First-principles data

When the recoil ejection of Cu from the surface of bare Cu2O(111) (kick along the outward normal to the Cu atom, which has 1 Cu-O bond to the surface and lies 1.23 Å below the highest atom, 1.24 nm² cell at 0 K, one trajectory after a recoil of 4.418 eV) is calculated with r2SCAN molecular dynamics (remark: may be off, as the trajectory didn't conserve energy well), the gain in potential energy (at 15.23 fs) is 0.43 eV, the gain in potential energy (at 31.24 fs) is 0.97 eV, the gain in potential energy (at 45.57 fs) is 1.42 eV, the gain in potential energy (at 63.57 fs) is 2.01 eV, the gain in potential energy (at 84.57 fs) is 2.61 eV and the gain in potential energy (at 108.57 fs) is 3.14 eV.
When one impact of a neutral 25 eV H atom on bare α-quartz SiO2(0001), closed by siloxane bridges (incident along the normal, aimed at a point 0.1 Å from the highest Si atom, on a line that passes 1.57 Å from O at the top and 1.51 Å from O 0.1 Å below the top, slab at 0 K, depths below the host's highest atom, negative above it) is calculated with r2SCAN molecular dynamics (remark: the pseudopotentials make the closest collision's repulsion too low; one trajectory, not a mean), the gain in potential energy (at 0.1 fs) is -0.02 eV, the gain in potential energy (at 1 fs) is 0.09 eV, the gain in potential energy (at 2 fs) is 0.71 eV, the gain in potential energy (at 2.9 fs) is 4.17 eV, the gain in potential energy (at 4.1 fs) is 23.68 eV and the gain in potential energy (at 4.6 fs) is 12.91 eV.
When one impact of a neutral 35 eV Ar atom on bare amorphous InGaZnO4 (incident along the normal, aimed at a point 0.1 Å from the middle of the widest gap between the top atoms, on a line that passes 1.13 Å from O 1.8 Å below the top and 1.83 Å from Zn 2.4 Å below the top, slab at 0 K, depths below the host's highest atom, negative above it) is calculated with r2SCAN molecular dynamics (remark: one trajectory, not a mean; a learned potential made the glass), the gain in potential energy (at 351 fs) is 14.57 eV and the gain in potential energy (at 392.9 fs) is 13.56 eV.
We ran r2SCAN molecular dynamics on one impact of a neutral 25 eV Kr atom on (100)-oriented Si slab with a 2×1 reconstruction and every dimer atom singly terminated by Br (impinging along the normal, aimed 0.1 Å from the highest Si, with the line 0.77 Å from an Br atom 2.1 Å over the top and 0.10 Å from an Si atom in the top level, surface at 0 K, depths below the host's highest atom (above it negative)) (remark: one trajectory, not a mean) and found that its gain in potential energy (at 592.5 fs) is 9.53 eV and its gain in potential energy (at 634.5 fs) is 10.87 eV.